Calculations on an In atom (bonded to 6 O; 2.26 Å from the defect) at an O vacancy (charge +2; the missing O was bonded to 3 In; nearest metals In at 2.2 Å, In at 2.3 Å, In at 2.4 Å, In at 3.1 Å and In at 3.2 Å) in a-In2O3 with LAK on r2SCAN geometries (remark: such values missed their lab check, which had only other elements; a learned potential made the glass) yield a quadrupole coupling C_Q of ¹¹⁵In of 189 MHz.